Calculated properties

Task: estimate the HSE06 result for Al-site Pt (Pt_Al) in alpha-alumina (charge -1, spin 1, about C3 symmetry, nucleus: O with 3 Al at 1.79 to 1.92 Å and 1 Pt at 2.09 Å, 2.09 Å from the atom with the most spin, mean of 3 alike).
Answer: integrated p spin density inside the atomic PAW sphere 0.075 electrons

Q: What does HSE06 give for the complex formed by Hf-site Ta and O-site C (Ta_Hf–C_O) in monoclinic hafnium oxide (P2_1/c) (charge 0, spin 1/2, on the O site with 4 Hf at a mean 2.20 Å, about C1 symmetry, nucleus: O with 3 Hf at 2.14 to 2.24 Å and 1 Ta at 2.22 Å, 2.53 Å from the atom with the most spin) (remark: this charge is never the stable one)?
A: The integrated p spin density inside the atomic PAW sphere is 0.047 electrons.

Q: What does HSE06 give for the complex formed by Zr-site Y and Zr-site Ti (Y_Zr–Ti_Zr) in baddeleyite (zirconia) (charge 0, spin 1/2, about C1 symmetry, nucleus: O with 1 Ti at 2.07 Å and 3 Zr at 2.19 to 2.48 Å, 2.66 Å from the atom with the most spin) (remark: a lower, rearranged state exists)?
A: The integrated p spin density inside the atomic PAW sphere is 0.021 electrons.

Q: What does HSE06 give for Ga-site Bi (Bi_Ga) in beta-gallium oxide (charge +1, spin 1/2, on the Ga site with 6 O at a mean 2.00 Å, about Cs symmetry, nucleus: O with 3 Ga at 1.89 to 2.12 Å and 1 Bi at 2.25 Å, 2.25 Å from the atom with the most spin, mean of 2 alike)?
A: The integrated p spin density inside the atomic PAW sphere is 0.079 electrons.

Task: estimate the HSE06 result for Y on Al's site next to a vacancy of N in wurtzite AlN (P63mc) (charge -1, spin 1, about Cs symmetry, nucleus: N with 4 Al at 1.91 to 1.95 Å and 1 Y at 2.89 Å, 2.89 Å from the atom with the most spin) (remark: the ground state is unsure).
Answer: integrated p spin density inside the atomic PAW sphere 0.026 electrons

Task: estimate the HSE06 result for La on Hf's site next to La on Zr's site in HfZrO4 (Pc) (polar orthorhombic phase, Hf and Zr in alternate (001) planes, charge -1, spin 1/2, about C1 symmetry, nucleus: O with 1 Hf at 1.99 Å, 1 Zr at 2.15 Å, 1 O at 2.26 Å and 1 La at 2.57 Å, 2.26 Å from the atom with the most spin) (remark: this charge is never the stable one; the defect's images may have set the spin's place).
Answer: integrated p spin density inside the atomic PAW sphere 0.346 electrons

Task: estimate the HSE06 result for Mg-site Pt (Pt_Mg) in periclase (magnesium oxide) (charge -1, spin 1/2, about D4h symmetry, nucleus: O with 5 Mg at 1.99 to 2.13 Å and 1 Pt at 2.25 Å, 2.25 Å from the atom with the most spin, mean of 4 alike).
Answer: integrated p spin density inside the atomic PAW sphere 0.054 electrons

Q: What does HSE06 give for the complex formed by interstitial H and interstitial H (H_i–H_i) in zincblende boron nitride (charge +1, spin 1/2, about C3v symmetry, nucleus: N with 1 H at 0.98 Å and 3 B at 1.54 Å, 3.71 Å from the atom with the most spin) (remark: this charge is never the stable one)?
A: The integrated p spin density inside the atomic PAW sphere is 0.016 electrons.

Q: What does HSE06 give for Ti-site Mn (Mn_Ti) in anatase (titanium dioxide) (charge +1, spin 2, about Cs symmetry, nucleus: O with 3 Ti at 1.92 to 2.00 Å, 4.27 Å from the atom with the most spin, mean of 2 alike) (remark: a lower, rearranged state exists; a state with opposed spins is lower; the ground state is unsure)?
A: The integrated p spin density inside the atomic PAW sphere is 0.030 electrons.

Q: What does HSE06 give for the complex formed by interstitial O and O-site S (O_i–S_O) in alpha-quartz silica (P3_221) (charge +1, spin 1/2, about C1 symmetry, nucleus: O with 2 Si at 1.61 to 1.62 Å, 3.2 Å from the atom with the most spin)?
A: The integrated p spin density inside the atomic PAW sphere is 0.009 electrons.